First-principles data

compound	symmetry	case	method	O-induced change in net cell magnetic moment (one atom added) [μ_B]
C40 niobium disilicide	P6₂22, no. 180	O interstitial (Oᵢ)	r2SCAN	0.00